Relaxed structures from a DFT study of In on Sn's site next to N on O's site in SnO2 (P42/mnm)

They can include metastable forms, forms that only their symmetry keeps from distorting, and reference structures, such as a clean host or a free molecule. Many lattices were held, and may come from another functional. Learned potentials proposed many of the starting structures, and made any amorphous part.

A supercell with the defect (1 In, 1 N, 47 O and 23 Sn atoms, charge +4), relaxed in r2SCAN:
72
Lattice="0 0 -9.602 -9.5191 0 3.2007 4.7596 9.5191 0" pbc="T T T"
O 1.027 8.638 -8.054
O 0.927 3.7 -8.045
O -0.874 5.572 -7.966
Sn 2.299 6.999 -7.988
O -0.886 1.059 -7.906
Sn -2.401 2.542 -7.93
O -8.066 1.107 -6.536
O 3.358 8.058 -6.485
N -3.465 9.379 -6.546
Sn -4.683 0.006 -6.411
O -3.319 1.511 -6.409
O -6.264 3.204 -6.418
Sn 0.109 4.651 -6.394
Sn -4.811 4.782 -6.394
O -3.35 6.304 -6.363
O -1.377 8.018 -6.401
Sn -0.134 0.118 -6.306
O -1.464 3.354 -6.346
O 1.458 6.198 -6.349
O -5.704 0.869 -4.834
O -1.01 0.992 -4.75
Sn -2.453 2.445 -4.79
O 0.948 3.734 -4.781
O -3.881 3.887 -4.812
O -5.802 5.561 -4.796
O -0.819 5.609 -4.822
Sn -2.194 6.995 -4.808
Sn 2.434 7.184 -4.791
O 0.994 8.628 -4.795
Sn -7.043 2.391 -4.74
O -8.024 1.333 -3.259
O -3.387 6.352 -3.281
Sn -0.073 0.099 -3.199
O -3.387 1.538 -3.194
O -6.192 3.281 -3.154
O -1.508 3.392 -3.241
Sn 0.031 4.72 -3.198
Sn -4.788 4.804 -3.205
O 1.449 6.206 -3.244
O -1.485 8.087 -3.232
Sn 0.03 9.515 -3.201
O 3.373 8.048 -3.1
O -0.959 1.083 -1.694
Sn -2.438 2.537 -1.667
O -5.686 0.868 -1.604
Sn -7.129 2.306 -1.618
O 0.911 3.753 -1.603
O -3.829 3.966 -1.598
O -5.668 5.746 -1.608
O -0.964 5.675 -1.62
Sn 2.3 7.01 -1.608
Sn -2.433 7.158 -1.607
O -3.893 8.648 -1.581
O 1.011 8.634 -1.55
O -6.144 3.275 -0.082
In -1.518 0.146 0.008
O -8.022 1.402 0.008
O -3.24 1.419 0.015
O -1.503 3.305 -0.002
Sn -0.027 4.698 -0.025
Sn -4.793 4.82 -0.006
O 1.352 6.159 0
O 3.394 7.71 0.011
O -1.51 8.041 0.042
Sn -0.084 9.49 0.005
O -3.376 6.314 0.06
Sn -7.05 2.441 1.49
O -5.698 0.896 1.617
O -3.864 3.908 1.606
O -5.794 5.563 1.603
Sn -2.271 6.988 1.63
O -3.627 8.871 1.896

A supercell with the defect (1 In, 1 N, 47 O and 23 Sn atoms, charge +4), relaxed in HSE06:
72
Lattice="0 0 -9.602 -9.5191 0 3.2007 4.7596 9.5191 0" pbc="T T T"
O 0.93 3.697 -8.041
O -0.864 5.561 -7.969
Sn 2.295 7.001 -7.986
O 1.009 8.629 -8.048
O -0.905 1.047 -7.89
Sn -2.408 2.542 -7.927
N -3.465 9.391 -6.563
O -8.062 1.104 -6.547
O 3.352 8.064 -6.475
Sn -4.687 0.004 -6.41
O -3.323 1.512 -6.404
O -6.271 3.202 -6.418
Sn 0.113 4.641 -6.395
Sn -4.81 4.788 -6.394
O 1.466 6.19 -6.352
O -3.332 6.299 -6.364
O -1.37 8.002 -6.401
Sn -0.144 0.127 -6.293
O -1.471 3.353 -6.348
O -5.706 0.87 -4.833
Sn -2.462 2.45 -4.789
O 0.948 3.732 -4.782
O -3.889 3.89 -4.811
O -5.785 5.58 -4.797
O -0.81 5.596 -4.82
Sn -2.176 6.98 -4.808
Sn 2.431 7.182 -4.79
O 0.986 8.625 -4.794
O -1.014 1 -4.748
Sn -7.037 2.395 -4.733
O -8.029 1.339 -3.256
O -3.369 6.345 -3.28
Sn -0.081 0.106 -3.205
O -3.387 1.539 -3.194
O -6.196 3.287 -3.154
O -1.51 3.387 -3.239
Sn 0.034 4.713 -3.195
Sn -4.787 4.81 -3.203
O 1.457 6.2 -3.241
O -1.486 8.082 -3.236
Sn 0.028 9.515 -3.202
O 3.365 8.054 -3.105
O -0.974 1.072 -1.702
Sn -2.442 2.539 -1.668
O -5.684 0.869 -1.602
Sn -7.126 2.308 -1.617
O 0.915 3.751 -1.603
O -3.838 3.96 -1.597
O -5.662 5.749 -1.608
O -0.956 5.67 -1.62
Sn 2.296 7.012 -1.608
Sn -2.429 7.158 -1.608
O 0.992 8.624 -1.556
O -3.898 8.652 -1.578
O -6.151 3.284 -0.079
In -1.511 0.161 0.011
O -8.026 1.409 0.007
O -3.233 1.411 0.014
O -1.503 3.296 0
Sn -0.022 4.691 -0.027
Sn -4.791 4.825 -0.005
O 1.362 6.148 0.001
O 3.356 7.731 0.011
O -1.51 8.036 0.041
Sn -0.084 9.483 0.004
O -3.357 6.304 0.059
Sn -7.044 2.441 1.486
O -5.691 0.897 1.61
O -3.872 3.905 1.608
O -5.777 5.581 1.604
Sn -2.254 6.976 1.629
O -3.617 8.882 1.899

A supercell with the defect (1 In, 1 N, 47 O and 23 Sn atoms, charge +4), relaxed in PBEsol:
72
Lattice="0 0 -9.602 -9.5191 0 3.2007 4.7596 9.5191 0" pbc="T T T"
O 1.04 8.651 -8.058
O 0.922 3.7 -8.049
O -0.873 5.573 -7.964
Sn 2.297 6.998 -7.989
O -0.864 1.067 -7.927
Sn -2.395 2.542 -7.932
O -8.057 1.106 -6.53
O 3.357 8.056 -6.488
N -3.447 9.373 -6.542
Sn -4.678 0.008 -6.411
O -3.308 1.508 -6.41
O -6.262 3.202 -6.419
Sn 0.115 4.65 -6.395
Sn -4.811 4.782 -6.394
O -3.359 6.312 -6.361
O -1.38 8.024 -6.404
Sn -0.141 0.122 -6.311
O -1.463 3.355 -6.345
O 1.456 6.206 -6.346
O -5.699 0.867 -4.833
Sn -2.453 2.445 -4.789
O 0.942 3.731 -4.778
O -3.883 3.887 -4.812
O -5.815 5.545 -4.796
O -0.82 5.61 -4.826
Sn -2.196 7.001 -4.809
Sn 2.441 7.191 -4.791
O 0.998 8.633 -4.796
O -1.007 0.993 -4.746
Sn -7.044 2.387 -4.744
O -8.02 1.325 -3.263
O -3.401 6.366 -3.286
Sn -0.074 0.098 -3.19
O -3.385 1.54 -3.194
O -6.198 3.279 -3.154
O -1.514 3.397 -3.24
Sn 0.027 4.726 -3.198
Sn -4.79 4.801 -3.205
O 1.446 6.215 -3.248
O -1.487 8.09 -3.23
Sn 0.033 9.514 -3.201
O 3.375 8.043 -3.096
O -0.942 1.089 -1.674
Sn -2.436 2.534 -1.665
O -5.687 0.864 -1.607
Sn -7.136 2.299 -1.621
O 0.905 3.756 -1.604
O -3.827 3.97 -1.599
O -5.666 5.746 -1.609
O -0.965 5.681 -1.621
Sn 2.297 7.01 -1.607
Sn -2.441 7.16 -1.609
O -3.902 8.649 -1.582
O 1.025 8.649 -1.546
O -6.14 3.264 -0.087
In -1.541 0.131 0.009
O -8.016 1.394 0.011
O -3.244 1.423 0.015
O -1.51 3.313 -0.003
Sn -0.031 4.703 -0.027
Sn -4.795 4.817 -0.006
O 1.341 6.173 0
O 3.417 7.695 0.011
O -1.518 8.04 0.042
Sn -0.091 9.49 0.006
O -3.387 6.322 0.059
Sn -7.052 2.445 1.49
O -5.699 0.894 1.62
O -3.863 3.91 1.607
O -5.809 5.546 1.603
Sn -2.277 6.986 1.63
O -3.63 8.867 1.899

A supercell with the defect (1 In, 1 N, 47 O and 23 Sn atoms, charge +4), relaxed in RPBE:
72
Lattice="0 0 -9.602 -9.5191 0 3.2007 4.7596 9.5191 0" pbc="T T T"
O 0.956 3.734 -8.053
O 1.102 8.701 -8.074
O -0.874 1.038 -7.951
O -0.933 5.535 -7.963
Sn 2.305 6.993 -7.992
Sn -2.376 2.547 -7.935
O -8.108 1.137 -6.502
O 3.4 8.015 -6.499
N -3.451 9.393 -6.507
Sn -4.676 0.01 -6.415
O -3.355 1.557 -6.419
O -6.209 3.167 -6.42
Sn 0.112 4.663 -6.395
Sn -4.806 4.787 -6.395
O -3.412 6.368 -6.356
O -1.33 7.985 -6.411
Sn -0.137 0.111 -6.329
O -1.399 3.295 -6.34
O 1.4 6.262 -6.348
O -5.733 0.828 -4.835
O -1.058 0.934 -4.753
Sn -2.449 2.44 -4.791
O 0.997 3.784 -4.776
O -3.816 3.949 -4.814
O -5.877 5.476 -4.797
O -0.887 5.576 -4.828
Sn -2.216 7.025 -4.813
Sn 2.446 7.199 -4.792
O 1.052 8.685 -4.798
Sn -7.039 2.388 -4.746
O -8.038 1.341 -3.268
O 1.387 6.275 -3.251
O -3.465 6.44 -3.299
Sn -0.079 0.094 -3.184
O -3.433 1.588 -3.19
O -6.14 3.236 -3.152
O -1.455 3.344 -3.244
Sn 0.021 4.74 -3.202
Sn -4.784 4.808 -3.208
O -1.453 8.068 -3.227
Sn 0.042 9.515 -3.202
O 3.414 8.003 -3.09
O -0.965 1.064 -1.664
Sn -2.429 2.54 -1.665
O -5.733 0.815 -1.615
Sn -7.135 2.298 -1.623
O 0.941 3.799 -1.604
O -3.753 4.047 -1.604
O -5.725 5.695 -1.609
O -1.01 5.658 -1.624
Sn 2.303 7.001 -1.607
Sn -2.45 7.166 -1.61
O -3.873 8.681 -1.582
O 1.086 8.696 -1.531
O -6.067 3.203 -0.091
In -1.635 0.095 0.004
O -8.043 1.421 0.015
O -3.297 1.479 0.014
O -1.467 3.284 -0.009
Sn -0.036 4.714 -0.027
Sn -4.79 4.817 -0.008
O 1.281 6.236 0.001
O 3.473 7.658 0.01
O -1.488 8.012 0.043
Sn -0.106 9.501 0.007
O -3.451 6.387 0.066
Sn -7.049 2.455 1.492
O -5.744 0.859 1.628
O -3.797 3.975 1.608
O -5.874 5.473 1.598
Sn -2.297 6.993 1.633
O -3.63 8.883 1.929
